Simulation summary

## monoclinic WMoP2Sb2 (Cm)
PBEsol results
DOS near EF (about ±0.2 eV): 0.219 states/eV per atom

## VTaNbN3 (P3m1), at 3 GPa
r2SCAN results
DOS near EF (about ±0.2 eV): 0.582 states/eV per atom

## Mg2Sc2Nb (I4/mmm)
LDA results
DOS near EF (about ±0.2 eV): 0.995 states/eV per atom

## tetragonal Zn2AlO4 (I4/mmm)
vdW-DF results
DOS near EF (about ±0.2 eV): 0.715 states/eV per atom